Simulation summary

1. scheelite-type YVO4 (space group I41/a): M06-2X theoretical largest eigenvalue gap in the neighborhood of the Fermi level 7.855 eV, theoretical gap between the highest occupied and lowest unoccupied levels 7.855 eV [measured: YVO4 (I41/amd): optical gap 4.0 eV (approximate absorption edge)]
2. tetragonal LiCuIn2S4 (space group I-4), nickel at the copper position (Ni_Cu), 1 of 4 replaced: optB88-vdW (remark: doubtful) theoretical largest eigenvalue gap in the neighborhood of the Fermi level 0.260 eV
3. orthorhombic ordered Mg0.25Cd0.75Te (space group Pmm2), manganese at the cadmium position (Mn_Cd) (site 1 of 2), 1 of 12 replaced: LDA theoretical largest eigenvalue gap in the neighborhood of the Fermi level 0.799 eV, theoretical gap between the highest occupied and lowest unoccupied levels 0.799 eV
4. orthorhombic ordered ZnS0.25Se0.75 (space group Amm2): HSE theoretical largest eigenvalue gap in the neighborhood of the Fermi level 2.425 eV, theoretical gap between the highest occupied and lowest unoccupied levels 2.425 eV
5. K3NO3 (space group I4cm), Sr substituting for K (6-fold site), 16.7% Sr: HSE (remark: doubtful) theoretical largest eigenvalue gap in the neighborhood of the Fermi level 1.574 eV
6. orthorhombic RbAgO2 (space group Cmcm): HSEsol theoretical largest eigenvalue gap in the neighborhood of the Fermi level 2.877 eV, theoretical gap between the highest occupied and lowest unoccupied levels 2.877 eV
7. LaY5N6 (space group C2/m): HSE theoretical largest eigenvalue gap in the neighborhood of the Fermi level 1.042 eV, theoretical gap between the highest occupied and lowest unoccupied levels 1.042 eV
8. monoclinic MgZrNb2O8 (space group C2), neutral magnesium-on-niobium antisite (Mg_Nb) (site 2 of 2), 24 atoms per supercell: DD-r2SCANH theoretical largest eigenvalue gap in the neighborhood of the Fermi level 2.305 eV, theoretical gap between the highest occupied and lowest unoccupied levels 0.100 eV, total spin moment per cell 3 μ_B, maximum site-projected spin moment 0.823 μ_B
9. trigonal Cs3H2Br (space group P-3m1), rubidium at the cesium position (Rb_Cs) (next to 6 H), 1 of 12 replaced: HSE theoretical largest eigenvalue gap in the neighborhood of the Fermi level 3.607 eV, theoretical gap between the highest occupied and lowest unoccupied levels 3.607 eV
10. monoclinic Cs2PbZn2S4 (space group C2/m), antimony at the sulfur position (Sb_S) (3-fold site), 1 of 12 replaced: DSH theoretical largest eigenvalue gap in the neighborhood of the Fermi level 1.681 eV, theoretical gap between the highest occupied and lowest unoccupied levels 0.979 eV, total spin moment per cell 1 μ_B, maximum site-projected spin moment 0.174 μ_B
11. rhombohedral Ba2LaTaO6 (space group R-3): WC theoretical largest eigenvalue gap in the neighborhood of the Fermi level 3.614 eV, theoretical gap between the highest occupied and lowest unoccupied levels 3.614 eV
12. triclinic Ge6STe5 (space group P1), neutral germanium monovacancy (V_Ge) (site 6 of 6), 24 atoms per supercell: rev-vdW-DF2 theoretical largest eigenvalue gap in the neighborhood of the Fermi level 0.545 eV, theoretical gap between the highest occupied and lowest unoccupied levels 0.000 eV
13. tetragonal K4Ru2OCl10 (space group I4/mmm), selenium at the chlorine position (Se_Cl) (1-fold site), 1 of 20 replaced: HSE theoretical largest eigenvalue gap in the neighborhood of the Fermi level 1.488 eV, theoretical gap between the highest occupied and lowest unoccupied levels 1.488 eV, total spin moment per cell 1 μ_B, maximum site-projected spin moment 1.080 μ_B
14. trigonal FrCu3S2 (space group P-3m1), neutral copper self-interstitial (Cu_i), 36 atoms per supercell: r²SCAN theoretical largest eigenvalue gap in the neighborhood of the Fermi level 0.917 eV, theoretical gap between the highest occupied and lowest unoccupied levels 0.127 eV
15. monoclinic Bi3SbS3Te3 (space group Cm): HSE06+D3(BJ) theoretical largest eigenvalue gap in the neighborhood of the Fermi level 0.821 eV, theoretical gap between the highest occupied and lowest unoccupied levels 0.821 eV
16. monoclinic RbGeF2Cl (space group P21/m), tellurium at the chlorine position (Te_Cl), 1 of 6 replaced: PBEsol+D3(BJ) theoretical largest eigenvalue gap in the neighborhood of the Fermi level 2.047 eV, theoretical gap between the highest occupied and lowest unoccupied levels 0.000 eV
17. tetragonal LiCd2InTe4 (space group I-42m), magnesium at the indium position (Mg_In), 1 of 4 replaced: HSE theoretical largest eigenvalue gap in the neighborhood of the Fermi level 1.969 eV, theoretical gap between the highest occupied and lowest unoccupied levels 0.000 eV
18. tetragonal CaAgAsO4 (space group I-4): evGW0@PBEsol theoretical largest eigenvalue gap in the neighborhood of the Fermi level 4.073 eV, theoretical gap between the highest occupied and lowest unoccupied levels 4.073 eV
19. LaOH (space group R-3m), neutral Li interstitial, 24-atom cell: DD-r2SCANH theoretical largest eigenvalue gap in the neighborhood of the Fermi level 3.057 eV, theoretical gap between the highest occupied and lowest unoccupied levels 1.376 eV, total spin moment per cell 1 μ_B, maximum site-projected spin moment 0.029 μ_B
20. rhombohedral CsBrF6 (space group R-3m), tellurium at the bromine position (Te_Br), 1 of 4 replaced: HSE theoretical largest eigenvalue gap in the neighborhood of the Fermi level 1.920 eV, theoretical gap between the highest occupied and lowest unoccupied levels 1.820 eV, total spin moment per cell 1 μ_B, maximum site-projected spin moment 0.263 μ_B
21. trigonal Mg2SiO4 (space group P-3m1), hafnium at the magnesium position (Hf_Mg) (site 2 of 2), 1 of 12 replaced: r²SCAN theoretical largest eigenvalue gap in the neighborhood of the Fermi level 4.981 eV, theoretical gap between the highest occupied and lowest unoccupied levels 0.595 eV [measured: undoped Mg2SiO4 (forsterite, Pnma): band gap 8.4 eV (single crystal)]
22. tetragonal AgInS2: RS-DDH theoretical largest eigenvalue gap in the neighborhood of the Fermi level 1.500 eV, theoretical gap between the highest occupied and lowest unoccupied levels 1.500 eV [measured: band gap 1.9 eV (chalcopyrite, direct, at unspecified low temperature, electroreflectance)]
23. tetragonal ordered Mg0.5Cd0.25Zn0.25O (space group P4/mmm): B1WC theoretical largest eigenvalue gap in the neighborhood of the Fermi level 1.946 eV, theoretical gap between the highest occupied and lowest unoccupied levels 1.946 eV
24. hexagonal InAl2P2As (space group P63mc), sulfur at the arsenic position (S_As), 1 of 8 replaced: LDA theoretical largest eigenvalue gap in the neighborhood of the Fermi level 0.270 eV, theoretical gap between the highest occupied and lowest unoccupied levels 0.000 eV